Simulation summary

Compound	Space group	Method	Mean atomic volume [Å^3/atom]
ThCu2Ge2	I4/mmm	r2SCAN	17.5